Calculated properties

vdW-DF-cx gives tetragonal Zr2N in P42/mnm (remark: doubtful: it includes the strain energy of another functional's geometry) a formation energy from the elements of -1.4 eV per atom.

PET-OMAD-S (machine-learned potential) gives rhombohedral RuRh in R-3m a formation energy from the elements of 0.1 eV per atom.

SevenNet-l3i5 (machine-learned potential) predicts that hexagonal RbScO2 in P63/mmc has a formation energy from the elements of -2.7 eV per atom.

PBEsol predicts that monoclinic Pb2SnGeCl8 in P2/m has a formation energy from the elements of -1.0 eV per atom.

MACE-MPA-0 (machine-learned potential) predicts that rhombohedral Li2NbBiO6 in R3 has a formation energy from the elements of -2.0 eV per atom.

r²SCAN+D3(BJ) predicts that monoclinic CdHgTe2 in Cm (remark: doubtful: it includes the strain energy of another functional's geometry) has a formation energy from the elements of -0.4 eV per atom.

PET-MAD-S 1.6 (machine-learned potential) predicts that Ge4Sn in Imm2 has a formation energy from the elements of 0.0 eV per atom.

MACE-MPA-0 (machine-learned potential) gives β-LiPb in Pm-3m a formation energy from the elements of -0.3 eV per atom. In the lab, LiPb (Pm-3m) shows a formation enthalpy of -61.2 kJ/mol (β-brass type, 298 K).

r²SCAN+D3(BJ) predicts that monoclinic W4Se7Te in Pm has a formation energy from the elements of -0.5 eV per atom.

revPBE predicts that FeCo4 in I4/mmm (remark: doubtful: it includes the strain energy of another functional's geometry) has a formation energy from the elements of 0.1 eV per atom.

r²SCAN+D3(BJ) gives monoclinic NaLi5Cl4Br2 in C2/m (remark: doubtful: it includes the strain energy of another functional's geometry) a formation energy from the elements of -2.1 eV per atom.

PBEsol gives trigonal BaAg2S2 in P-3m1 (remark: doubtful: it includes the strain energy of another functional's geometry) a formation energy from the elements of -0.9 eV per atom.

PBE gives α-PbO2-type GeO2 in Pbcn (remark: doubtful: it includes the strain energy of another functional's geometry) a formation energy from the elements of -1.6 eV per atom. Measurements on GeO2 (phase not stated) find a formation enthalpy of -535 kJ/mol.

PET-OMat-S (machine-learned potential) gives a sheet of Ge2SSe in Pmc21 (1 layer) (remark: doubtful: it includes the strain energy of another functional's geometry) a formation energy from the elements of -0.2 eV per atom.

MACE-MPA-0 (machine-learned potential) predicts that ZnCdIn4O8 in F-43m has a formation energy from the elements of -1.6 eV per atom.

PBE predicts that trigonal Zn5CdS6 in P31m has a formation energy from the elements of -0.8 eV per atom.